Computed values

| crystal | space group | theory | remark | result |
|---|---|---|---|---|
| RbAgF2 | No. 166 | DFT (PBEsol) | without LO-TO splitting | highest zone-center phonon frequency 485 cm⁻¹ |
| Ca2MgSbBi | No. 36 | DD-PBE0 | - | calculated band gap 0.78 eV |
| K2Au2SeS | No. 26 | TASK | - | mean electron effective mass 0.52 electron masses |
| CsBaSb | No. 129 | DD-RSH-CAM | - | calculated band gap 1.78 eV |